DFT results

According to DFT (r2SCAN), As2Ca2Hg (Cmc2_1) has a volume of 25 Å³ per atom.

According to r²SCAN+U, the (11-1) face of AlO4W (C2/m) has an E_surf of 1.6 J/m².